Calculated properties

We ran DFT (r2SCAN) on silver tetracyanoborate in P-43m, no. 215 (-3% axial strain in the [001] direction) and found that its theoretical density is 1.957 g/cm³, its ⟨d_NN⟩ is 1.303 Å, its smallest first-neighbour distance of carbon is 1.150 Å, its longest C bond length in the first coordination shell is 1.150 Å and its mean ε_trans is 1.422 %. In experiments on unstrained AgBC4N4 (cubic, P-43m), the density is 1.964 g/cm³ (X-ray density).
We ran DFT (r2SCAN) on Ba8ZnCd3 in C2/m and found that its theoretical density is 4.486 g/cm³, its ⟨d_NN⟩ is 3.570 Å, its a-axis length is 12.01 Å, its unit cell dimension b is 12.01 Å, its cell parameter along the c axis is 8.275 Å and its β (conventional cell) is 111.3 degrees.
When SrTiBr6 in R-3m is calculated with DFT (r2SCAN), the theoretical density is 3.103 g/cm³, the ⟨d_NN⟩ is 2.591 Å, the a-axis length is 12.34 Å, the cell parameter along the c axis is 7.490 Å and the average distance from the Br site to the atoms in its nearest-neighbour shell is 2.522 Å.
When VWO5 in Amm2 is calculated with DFT (r2SCAN), the theoretical density is 5.981 g/cm³, the ⟨d_NN⟩ is 1.862 Å, the a-axis length is 3.716 Å, the unit cell dimension b is 3.758 Å, the cell parameter along the c axis is 12.52 Å and the mean bond length between the V site and its 6 nearest neighbours is 1.948 Å.
When Mg4NiTl in I422, no. 97 is calculated with DFT (r2SCAN), the theoretical density is 4.958 g/cm³, the ⟨d_NN⟩ is 2.785 Å, the a-axis length is 6.789 Å, the cell parameter along the c axis is 5.236 Å and the mean bond length between the Ni site and its 10 nearest neighbours is 2.818 Å.
When InScN2 in I-42d, no. 122 is calculated with DFT (r2SCAN), the theoretical density is 5.171 g/cm³, the ⟨d_NN⟩ is 2.122 Å, the a-axis length is 4.928 Å, the cell parameter along the c axis is 9.934 Å and the mean bond length between the Sc site and its 4 nearest neighbours is 2.105 Å.
We ran r2SCAN+D3(BJ) on LaY3O4Br2I2 in I4mm and found that its theoretical density is 5.423 g/cm³, its ⟨d_NN⟩ is 2.588 Å, its a-axis length is 5.576 Å, its cell parameter along the c axis is 17.40 Å, its Y–neighbour distance averaged over the 4 closest atoms is 2.236 Å and its La–neighbour distance averaged over the 4 closest atoms is 2.382 Å.
We ran DFT (r2SCAN) on RbYS2 in R3m and found that its theoretical density is 3.595 g/cm³, its ⟨d_NN⟩ is 2.905 Å, its a-axis length is 4.048 Å, its cell parameter along the c axis is 23.29 Å and its mean bond length between the Rb site and its 6 nearest neighbours is 3.345 Å.
When VCr2SiC4 in P3m1, no. 156 is calculated with DFT (r2SCAN), the theoretical density is 4.597 g/cm³, the ⟨d_NN⟩ is 1.896 Å, the a-axis length is 3.198 Å, the cell parameter along the c axis is 9.425 Å and the mean bond length between the V site and its 4 nearest neighbours is 1.935 Å.
We ran DFT (r2SCAN) on Sr2WAlO6 in Fm-3m, no. 225 and found that its theoretical density is 6.910 g/cm³, its ⟨d_NN⟩ is 2.077 Å, its a-axis length is 7.738 Å and its Sr–neighbour distance averaged over the 12 closest atoms is 2.736 Å.
When gallium(III) nitride is calculated with DFT (r2SCAN), the theoretical density is 6.114 g/cm³, the ⟨d_NN⟩ is 1.946 Å, the a-axis length is 3.183 Å, the cell parameter along the c axis is 5.184 Å and the Ga–neighbour distance averaged over the 4 closest atoms is 1.947 Å. Measurements on it find a density of 6.1 g/cm³ (298 K) and a = 3.189, c = 5.184 Å (α).
We ran DFT (r2SCAN) on NbCo2Zn in Fm-3m, no. 225 (biaxially strained by -1.2% in the (001) plane) and found that its theoretical density is 9.079 g/cm³, its ⟨d_NN⟩ is 2.541 Å, its smallest first-neighbour distance of zinc is 2.541 Å, its longest Zn bond length in the first coordination shell is 2.541 Å and its lattice strain perpendicular to the (001) planes is 1.547 %.